Simulation summary

Compound & Symmetry & Theory & Reflectivity (450 nm) [%] & Reflectivity (550 nm) [%] & Reflectivity (633 nm) [%] & Reflectivity (650 nm) [%] \\
\hline
Nb2Ga5 & P4/mbm & r²SCAN & 51 & 53 & 56 & 56 \\
Zr$_{2}$S$_{3}$ & R-3, #148 & r²SCAN & 23 & 15 & 35 & 39 \\
Pt$_{9}$ZnAl$_{2}$ & P4/mmm, #123 & r²SCAN & 66 & 63 & 57 & 56 \\
Er$_{5}$Au$_{2}$Sb & I4/mcm, #140 & r²SCAN & 41 & 47 & 54 & 54 \\
YRu$_{3}$B$_{2}$ & P6/mmm, #191 & r²SCAN & 45 & 42 & 60 & 63 \\
La6Ge2PSe3 & C2/m & r²SCAN+rVV10 & 32 & 28 & 28 & 29 \\
CaC2-type LuC2 & I4/mmm & r²SCAN & 80 & 93 & 95 & 95 \\
La$_{2}$MgZn$_{4}$Si$_{3}$ & P-4m2, #115 & r²SCAN & 54 & 53 & 50 & 50 \\